Simulation summary

calcium magnesium zinc sulfide (CaMg8Zn15S24) in P1, No. 1; r2SCAN; magnetic moment: 0.00 μB per atom